First-principles data

Within DFT (PBEsol), In2BP3 (I-4m2) (-1.2% biaxial strain in the (001) plane) is found to have an energy difference ΔE with respect to the unstrained lattice of 2.442 meV per atom and an average in-plane stress (tensile positive) of -1.583 GPa. wurtzite silicon carbide (under +6.75% shear between [112̄0] and [11̄00]) was studied in PET-OMAD-S (machine-learned potential), where its energy difference ΔE with respect to the unstrained lattice equals 27.21 meV per atom and its shear stress τ equals 12.40 GPa. BaGeAs2O8 (C2/m) (-3% biaxial strain in the (001) plane) was studied in DFT (PBEsol), where its energy difference ΔE with respect to the unstrained lattice equals 14.59 meV per atom and its average in-plane stress (tensile positive) equals -5.796 GPa. Within PET-MAD-S 1.6+D3(BJ) (machine-learned potential), Li₂TiN₂ (P3̄m1) (+1.2% [11̄00] uniaxial strain) is found to have an energy difference ΔE with respect to the unstrained lattice of 1.260 meV per atom and a longitudinal stress in uniaxial tension (+) or compression (−) of 3.997 GPa. Within MACE-MPA-0 (machine-learned potential), CaY₂SnO₆ (R3) (biaxially strained by +3% in the (101̄0) plane) is found to have an energy difference ΔE with respect to the unstrained lattice of 14.91 meV per atom and an average in-plane stress (tensile positive) of 5.448 GPa. Within rVV10, ThSe₂Cl₂ (C2/m) (ε_biax = +3% in the (001) plane, all other strains zero) is found to have an energy difference ΔE with respect to the unstrained lattice of 11.82 meV per atom and an average in-plane stress (tensile positive) of 2.008 GPa. Within DFT (PBEsol), InGa₆P₇ (Imm2) (biaxially strained by +1.6% in the (001) plane) is found to have an energy difference ΔE with respect to the unstrained lattice of 4.214 meV per atom and an average in-plane stress (tensile positive) of 1.991 GPa. Ca₄N₂ClI (P6̄m2) (-3% [112̄0] uniaxial strain) was studied in DFT (PBEsol), where its energy difference ΔE with respect to the unstrained lattice equals 6.855 meV per atom and its longitudinal stress in uniaxial tension (+) or compression (−) equals -3.700 GPa.